K₂NaTlZn₆O₈ (P2₁) (temperature: 300) was studied in Boltzmann equation in r2SCAN, where its κ_l,avg (300 K, phonon BTE, r2SCAN) equals 1.11 W m-1 K-1, its r2SCAN BTE phonon thermal conductivity κ_ph in the direction of poorest heat conduction at 300 K equals 0.83 W m-1 K-1, its max-to-min anisotropy ratio of the phonon thermal conductivity at 300 K from r²SCAN BTE calculations equals 1.67, its r2SCAN average phonon linewidth-to-frequency ratio at 300 K equals 4.1 % and its relative coherence contribution to the lattice thermal conductivity at 300 K (r2SCAN) equals 42 %.

Within Boltzmann equation in r2SCAN, FeSi-type OsSi (P2₁3) (temperature: 300) is found to have a κ_l,avg (300 K, phonon BTE, r2SCAN) of 17.08 W m-1 K-1, a r2SCAN BTE phonon thermal conductivity κ_ph in the direction of poorest heat conduction at 300 K of 17.08 W m-1 K-1, a max-to-min anisotropy ratio of the phonon thermal conductivity at 300 K from r²SCAN BTE calculations of 1.00, a mean phonon Γ/ω at 300 K (r2SCAN BTE) of 0.50 % and a wave-like tunneling fraction of the lattice thermal conductivity at 300 K from the Boltzmann transport equation with r2SCAN of 0.00 %.

Na₂Co₂GeO₆ (C2/m) (temperature: 300) was studied in Boltzmann equation in r2SCAN, where its κ_l,avg (300 K, phonon BTE, r2SCAN) equals 14.36 W m-1 K-1, its lattice thermal conductivity along the least conductive direction at 300 K (r2SCAN) equals 4.61 W m-1 K-1, its κ_ph anisotropy (most conductive over least conductive direction) at T = 300 K in r2SCAN equals 4.4, its r2SCAN average phonon linewidth-to-frequency ratio at 300 K equals 1.0 % and its wave-like tunneling fraction of the lattice thermal conductivity at 300 K from the Boltzmann transport equation with r2SCAN equals 2.95 %.

CoSc(BO₃)₂ (R-3) (temperature: 300) was studied in Boltzmann equation in r2SCAN, where its κ_l,avg (300 K, phonon BTE, r2SCAN) equals 25.87 W m-1 K-1, its r2SCAN BTE phonon thermal conductivity κ_ph in the direction of poorest heat conduction at 300 K equals 20.47 W m-1 K-1, its max-to-min anisotropy ratio of the phonon thermal conductivity at 300 K from r²SCAN BTE calculations equals 1.40, its mean phonon Γ/ω at 300 K (r2SCAN BTE) equals 0.81 % and its wave-like tunneling fraction of the lattice thermal conductivity at 300 K from the Boltzmann transport equation with r2SCAN equals 1.11 %.

Within Boltzmann equation in r2SCAN, Al₂Si₂O₇ (P2₁/c) (temperature: 300) is found to have a κ_l,avg (300 K, phonon BTE, r2SCAN) of 18.98 W m-1 K-1, a lattice thermal conductivity along the least conductive direction at 300 K (r2SCAN) of 16.8 W m-1 K-1, a max-to-min anisotropy ratio of the phonon thermal conductivity at 300 K from r²SCAN BTE calculations of 1.27, a mean phonon Γ/ω at 300 K (r2SCAN BTE) of 0.97 % and a wave-like tunneling fraction of the lattice thermal conductivity at 300 K from the Boltzmann transport equation with r2SCAN of 2.72 %.

LiAgIn₂Te₄ (I-42m) (temperature: 300) was studied in Boltzmann equation in r2SCAN, where its κ_l,avg (300 K, phonon BTE, r2SCAN) equals 2.54 W m-1 K-1, its r2SCAN BTE phonon thermal conductivity κ_ph in the direction of poorest heat conduction at 300 K equals 2.03 W m-1 K-1, its max-to-min anisotropy ratio of the phonon thermal conductivity at 300 K from r²SCAN BTE calculations equals 1.38, its r2SCAN average phonon linewidth-to-frequency ratio at 300 K equals 2.2 % and its wave-like tunneling fraction of the lattice thermal conductivity at 300 K from the Boltzmann transport equation with r2SCAN equals 2.53 %.

Ag₂In₂Te₃Se (C2) (temperature: 300) was studied in Boltzmann equation in r2SCAN, where its κ_l,avg (300 K, phonon BTE, r2SCAN) equals 1.46 W m-1 K-1, its r2SCAN BTE phonon thermal conductivity κ_ph in the direction of poorest heat conduction at 300 K equals 1.40 W m-1 K-1, its max-to-min anisotropy ratio of the phonon thermal conductivity at 300 K from r²SCAN BTE calculations equals 1.12, its mean phonon Γ/ω at 300 K (r2SCAN BTE) equals 5.63 % and its wave-like tunneling fraction of the lattice thermal conductivity at 300 K from the Boltzmann transport equation with r2SCAN equals 5.68 %.

Within Boltzmann equation in r2SCAN, ZnB₄Se₃ (P-43m) (temperature: 300, grain: 20) is found to have a κ_l,avg (300 K, phonon BTE, r2SCAN) of 27.96 W m-1 K-1, a r2SCAN BTE phonon thermal conductivity κ_ph in the direction of poorest heat conduction at 300 K of 27.96 W m-1 K-1, a max-to-min anisotropy ratio of the phonon thermal conductivity at 300 K from r²SCAN BTE calculations of 1.00, a mean phonon Γ/ω at 300 K (r2SCAN BTE) of 0.78 %, a wave-like tunneling fraction of the lattice thermal conductivity at 300 K from the Boltzmann transport equation with r2SCAN of 1.16 % and an average lattice thermal conductivity at 300 K for a grain size of 20 nm (r2SCAN) of 8.3 W m-1 K-1.

Within Boltzmann equation in r2SCAN+rVV10, TaIrGe (F-43m) (temperature: 300, grain: 20) is found to have a κ_l,avg (300 K, phonon BTE, r2SCAN) of 35.63 W m-1 K-1, a r2SCAN BTE phonon thermal conductivity κ_ph in the direction of poorest heat conduction at 300 K of 35.63 W m-1 K-1, a max-to-min anisotropy ratio of the phonon thermal conductivity at 300 K from r²SCAN BTE calculations of 1.00, a mean phonon Γ/ω at 300 K (r2SCAN BTE) of 0.23 %, a wave-like tunneling fraction of the lattice thermal conductivity at 300 K from the Boltzmann transport equation with r2SCAN of 0.46 % and a direction-averaged lattice thermal conductivity κ_L for 20 nm grains at 300 K from dispersion-corrected r2SCAN of 8.1 W m-1 K-1.

BiRhTe (P213) (temperature: 300) was studied in Boltzmann equation in r2SCAN+rVV10, where its κ_l,avg (300 K, phonon BTE, r2SCAN) equals 10.98 W m-1 K-1, its r2SCAN BTE phonon thermal conductivity κ_ph in the direction of poorest heat conduction at 300 K equals 10.98 W m-1 K-1, its max-to-min anisotropy ratio of the phonon thermal conductivity at 300 K from r²SCAN BTE calculations equals 1.00, its mean phonon Γ/ω at 300 K (r2SCAN BTE) equals 0.35 % and its wave-like tunneling fraction of the lattice thermal conductivity at 300 K from the Boltzmann transport equation with r2SCAN equals 0.76 %.

When SnO2 (P42/mnm) is measured, the thermal conductivity is 30.3 W/(m K) (ceramic, 311 K, 98% SnO2, bulk density 6.62 g/cm3). rutile SnO₂ (temperature: 300) was studied in Boltzmann equation in r2SCAN, where its κ_l,avg (300 K, phonon BTE, r2SCAN) equals 46.14 W m-1 K-1, its lattice thermal conductivity along the least conductive direction at 300 K (r2SCAN) equals 39.3 W m-1 K-1, its max-to-min anisotropy ratio of the phonon thermal conductivity at 300 K from r²SCAN BTE calculations equals 1.53, its mean phonon Γ/ω at 300 K (r2SCAN BTE) equals 0.67 % and its wave-like tunneling fraction of the lattice thermal conductivity at 300 K from the Boltzmann transport equation with r2SCAN equals 0.33 %.

KTa₂Co₂BiSb₂ (P3m1) (temperature: 300) was studied in Boltzmann equation in r2SCAN, where its κ_l,avg (300 K, phonon BTE, r2SCAN) equals 4.37 W m-1 K-1, its lattice thermal conductivity along the least conductive direction at 300 K (r2SCAN) equals 1.35 W m-1 K-1, its κ_ph anisotropy (most conductive over least conductive direction) at T = 300 K in r2SCAN equals 4.3, its r2SCAN average phonon linewidth-to-frequency ratio at 300 K equals 0.8 % and its wave-like tunneling fraction of the lattice thermal conductivity at 300 K from the Boltzmann transport equation with r2SCAN equals 2.00 %.

Within Boltzmann equation in r2SCAN, AgGaGeSiP₄ (I-4) (temperature: 300, grain: 50) is found to have a κ_l,avg (300 K, phonon BTE, r2SCAN) of 18.02 W m-1 K-1, a r2SCAN BTE phonon thermal conductivity κ_ph in the direction of poorest heat conduction at 300 K of 16.26 W m-1 K-1, a max-to-min anisotropy ratio of the phonon thermal conductivity at 300 K from r²SCAN BTE calculations of 1.16, a mean phonon Γ/ω at 300 K (r2SCAN BTE) of 0.78 %, a wave-like tunneling fraction of the lattice thermal conductivity at 300 K from the Boltzmann transport equation with r2SCAN of 0.40 % and an average lattice thermal conductivity at 300 K for a grain size of 50 nm (r2SCAN) of 4.4 W m-1 K-1.

Within Boltzmann equation in r2SCAN, ZnGa2GeN4 (I-42m) (temperature: 300, grain: 20) is found to have a κ_l,avg (300 K, phonon BTE, r2SCAN) of 88.43 W m-1 K-1, a r2SCAN BTE phonon thermal conductivity κ_ph in the direction of poorest heat conduction at 300 K of 86.79 W m-1 K-1, a max-to-min anisotropy ratio of the phonon thermal conductivity at 300 K from r²SCAN BTE calculations of 1.06, a mean phonon Γ/ω at 300 K (r2SCAN BTE) of 0.39 %, a wave-like tunneling fraction of the lattice thermal conductivity at 300 K from the Boltzmann transport equation with r2SCAN of 0.20 % and an average lattice thermal conductivity at 300 K for a grain size of 20 nm (r2SCAN) of 11.1 W m-1 K-1.

Sn₃Te₂Se (Pnma) (temperature: 300) was studied in Boltzmann equation in r2SCAN+rVV10, where its κ_l,avg (300 K, phonon BTE, r2SCAN) equals 0.98 W m-1 K-1, its r2SCAN BTE phonon thermal conductivity κ_ph in the direction of poorest heat conduction at 300 K equals 0.56 W m-1 K-1, its max-to-min anisotropy ratio of the phonon thermal conductivity at 300 K from r²SCAN BTE calculations equals 2.91, its mean phonon Γ/ω at 300 K (r2SCAN BTE) equals 2.17 % and its wave-like tunneling fraction of the lattice thermal conductivity at 300 K from the Boltzmann transport equation with r2SCAN equals 12.91 %.

ordered Hg₀.₂₅Zn₀.₇₅Sb₂ (P2₁) (temperature: 300) was studied in Boltzmann equation in r2SCAN+rVV10, where its κ_l,avg (300 K, phonon BTE, r2SCAN) equals 2.53 W m-1 K-1, its r2SCAN BTE phonon thermal conductivity κ_ph in the direction of poorest heat conduction at 300 K equals 2.22 W m-1 K-1, its max-to-min anisotropy ratio of the phonon thermal conductivity at 300 K from r²SCAN BTE calculations equals 1.22, its mean phonon Γ/ω at 300 K (r2SCAN BTE) equals 1.37 % and its wave-like tunneling fraction of the lattice thermal conductivity at 300 K from the Boltzmann transport equation with r2SCAN equals 3.14 %.